First-principles data

Formula  Space group  Case  Functional  Remark  Result
ordered ZnSn0.5Si0.5O3  No. 14  gallium on the silicon site (GaSi), 1 in 4  revTPSS  -  net μ_spin per cell 0.941 μ_B; max. atomic spin moment ms 0.075 μ_B
FeMnNi  No. 47  -  MEAM (force field)  without LO-TO splitting  highest Γ-point phonon frequency 247 1/cm
ordered Li4Si0.5Ge0.5O4  No. 38  -  DFT-LDA  -  theoretical electronic band gap 4.37 eV
Zn3SeTe2  I-4m2  neutral Te-on-Se antisite, 30-atom cell, from the pure elements  r²SCAN+rVV10  -  formation energy 0.51 eV
Ga2AsN  P-4m2  -  PET-OMAD-S (machine-learned potential)  -  G_VRH 61.75 GPa; aggregate Young's modulus Y (VRH) 154.6 GPa; energy of mixing ΔE_mix (reference states: GaAs and GaN, both in space group F-43m) 294.1 meV/atom
LiNaS3  No. 36  -  DFT (PBEsol)  -  calculated density 2.140 g/cm^3; mean nearest-neighbor separation 2.344 angstrom; a 6.681 angstrom; length of lattice vector b 7.819 angstrom; cell length c 7.493 angstrom; mean bond length at the Na site for 8-fold coordination 2.998 angstrom
Mg3MnO4  C2/m  neutral Mg-on-Mn antisite, 32-atom cell  PBEsol0  -  theoretical largest spacing between adjacent energy levels near the Fermi level 4.508 eV; theoretical ε(lowest unoccupied) − ε(highest occupied) 4.508 eV; net μ_spin per cell 5 μ_B; max. atomic spin moment ms 4.199 μ_B
Mo6W  No. 148  (11-20) slab, 5.9 Å film  DFT (PBEsol)  -  work function 4.35 eV
FeIn2MnO6  No. 187  neutral oxygen vacancy (VO) (next to 3 Fe), 30-atom cell  DFT (PBEsol)  -  mean radial shift ⟨Δr⟩ of the defect's first neighbours (negative if inward) 0.280 angstrom; largest displacement of a host atom 0.280 angstrom
Cs2SnI6  Fm-3m  (111) surface, 20.0 Å film  PBE+D3(BJ)  -  theoretical electronic band gap 0.15 eV
ordered Sr0.5Ca0.5CdBr4  -  isolated sheet  MACE-MPA-0 (machine-learned potential)  -  mixing enthalpy ΔH_mix with respect to CaCdBr4 and SrCdBr4 in the same 2D structure 1.766 meV/atom
2H-aluminum phosphide  -  (11-20) slab, 15.5 Å film  PBEsol+D3(BJ)  -  ionization potential (IP) 5.70 eV
Al2Ga4P5Sb  No. 1  neutral antisite antimony on the gallium sublattice (SbGa) (site 2 of 4), 24-atom cell, from the pure elements  PET-OMat-S (machine-learned potential)  -  formation energy 2.54 eV
Hg2Mg3S6Zn  No. 156  lithium on the mercury site (LiHg) (site 1 of 2), 1 in 6  DFT-LDA  doubtful: it includes the strain energy of another functional's geometry  energy of substitution -1.10 eV
CGe3Si3  No. 8  neutral silicon vacancy (VSi) (site 6 of 6), 28-atom cell, from the pure elements  PET-OMAD-S (machine-learned potential)  -  formation energy 1.78 eV
MoS4Ti  No. 8  -  PBE+D3(BJ)  -  cell volume per atom 17.3 A^3/atom